Compound, Symmetry, Case, Method, Vibrational energy ħω of B in the fixed host (lower of two modes across the path) [meV], Vibrational energy ħω of B in the fixed host (higher of two modes across the path) [meV]
orthorhombic zirconium disilicide (ZrSi2), Cmcm, "B_{i} migration, kick-out ground state B_Si, highest-energy saddle point along [001], 2 Si nearest neighbours, Si host atoms displaced from lattice positions", r2SCAN, 53, 102